First-principles data

thenardite-type Cd2SiO4, (001) face, slab thickness = 14.8 Å
functional: r²SCAN
VBM depth below vacuum: 7.02 eV

InNiO3 (#62), (001) face, slab thickness = 10.2 Å
functional: HSE
VBM depth below vacuum: 6.44 eV

KLi2LuSb2 (#164), (11-20) face, slab thickness = 11.5 Å
functional: r²SCAN
VBM depth below vacuum: 3.69 eV

MgPSe3, Bi substituting for Se in a sheet, 1 in 24
functional: DFT-LDA
remark: doubtful
VBM depth below vacuum: 5.43 eV

CoAlCl6, Rh substitutional on Co in a sheet, substituted fraction x = 1/4
functional: PBEsol+U
VBM depth below vacuum: 6.92 eV

Cs2HfCl4Br2 (C2/m), (110) surface, 12.7 Å film
functional: TM
VBM depth below vacuum: 6.06 eV

KHgTlTe (#216), (110) face, slab thickness = 5.7 Å
functional: GGA-PBEsol
remark: doubtful: the cells may differ in a second way, such as a distortion that only some of them made, so their differences needn't come from the stated change
VBM depth below vacuum: 3.73 eV

MgPb4Se5 (#12), (100) face, slab thickness = 12.2 Å
functional: GGA-PBEsol
VBM depth below vacuum: 4.38 eV

ZrTiTe3 (#11), (010) face, slab thickness = 7.6 Å
functional: vdW-DF3-opt2
VBM depth below vacuum: 4.82 eV

Ba2PN3 (P-1), (001) surface, 6.3 Å film
functional: HSE
VBM depth below vacuum: 1.65 eV

Sr2Cu2ZnO2Se2 (I4/mmm), (100) surface, 6.0 Å film
functional: GGA-PBEsol
VBM depth below vacuum: 3.51 eV

RbMnO4 (#62), (001) face, slab thickness = 11.4 Å
functional: HSE
VBM depth below vacuum: 8.45 eV

FeNb2O6 (#12), (010) face, slab thickness = 3.7 Å
functional: r2SCAN+rVV10
VBM depth below vacuum: 4.39 eV

CsVS3, (100)-cut slab, ~10 Å thick, indexed on the ordered crystal's axes, outermost S replaced by O
functional: MS1
VBM depth below vacuum: 3.81 eV

LuCoH3 (#63), (100) face, slab thickness = 3.5 Å
functional: HSEsol
remark: doubtful: this k-mesh is coarse for a metal
VBM depth below vacuum: 2.96 eV

Pb4SSeTe2 (Cm), (010) surface, 11.0 Å film
functional: vdW-DF3-opt1
VBM depth below vacuum: 4.81 eV

Cs2NaCrF6 (#225), (110) face, slab thickness = 9.2 Å
functional: HSE
VBM depth below vacuum: 6.72 eV

pyrite-type RuS2 (Pa-3), (110) surface, 7.9 Å film
functional: GGA-PBEsol
VBM depth below vacuum: 4.85 eV

InGa2Sb3 (Cmc21), (110) surface, 8.6 Å film
functional: r2SCAN+D4+SOC
VBM depth below vacuum: 4.76 eV

RhAsS (#29), (010) face, slab thickness = 11.5 Å
functional: r²SCAN
VBM depth below vacuum: 5.08 eV

BiSb2GaSe6, isolated sheet
functional: r²SCAN
remark: doubtful
VBM depth below vacuum: 5.48 eV

In2Al2PSb3 (#8), (010) face, slab thickness = 10.9 Å
functional: HSEsol
VBM depth below vacuum: 5.30 eV

Rb2RhF6 (P-3m1), (11-20) surface, 11.8 Å film
functional: r2SCAN+D3(BJ)
VBM depth below vacuum: 6.23 eV

Sn3TeSe8 (R-3m), sheet, 2 layers
functional: r2SCAN+D3(BJ)
VBM depth below vacuum: 5.74 eV